DFT results

Q: What does DD-r²SCAN give for the complex formed by an O-site vacancy and C at the O position in β-gallium(III) oxide (O sites: CN = 3 to Ga, d$_{avg}$ = 1.91 Å, and CN = 4 to Ga, d$_{avg}$ = 2.01 Å, M = 0 μB (q = 0), 1 μB (q = -1)) (remark: one charge is never the lowest (negative U); one vibration describes it poorly; from an extrapolated curve; such barriers missed their lab check, and real ones can be far lower)?
A: The classical capture barrier from the configuration-coordinate curves (electron capture at charge 0) is 0.35 eV and the Marcus capture barrier (electron capture at charge 0) is 0.22 eV.

Q: What does DD-r²SCAN give for As at the O position in monoclinic zirconium dioxide (P2$_1$/c, No. 14) (O sublattice position coordinated by 3 Zr atoms, mean separation 2.09 Å, total spin magnetization 0 μB (charge state +5), 1 μB (charge state +4), metastable state of the +4 defect) (remark: it has rearranged away from the named sites; one charge is never the lowest (negative U); from an extrapolated curve; such barriers missed their lab check, and real ones can be far lower)?
A: The classical capture barrier from the configuration-coordinate curves (electron capture at charge +5) is 1.05 eV.

Task: estimate the HISS result for a Si-on-Hf antisite defect in HfSiO$_4$ (hafnium silicate) (I4$_1$/amd, No. 141) (total magnetic moment 1 μB for q = -1 and 0 μB for q = -2) (remark: such barriers missed their lab check, and real ones can be far lower).
Answer: classical capture barrier from the configuration-coordinate curves (electron capture at charge -1) 0.02 eV and Marcus capture barrier (electron capture at charge -1) 0.01 eV

Task: estimate the DD-r²SCAN result for Cu at the Ti position in anatase (titanium dioxide) (total magnetic moment 2 μB for q = -1 and 1 μB for q = -2) (remark: the carrier changes its orbital on the way; the host also self-traps holes; from an extrapolated curve; such barriers missed their lab check, and real ones can be far lower).
Answer: classical capture barrier from the configuration-coordinate curves (hole capture at charge -2) 0.23 eV